First-principles data

Compound, Space group, Case, Functional, γ_surf [J m⁻²]
tetragonal Pt-Ni-Cu compound PtNi4Cu4(100) surface, I4/mmm, 15.2 Å slab, DFT-PBEsol, 2.4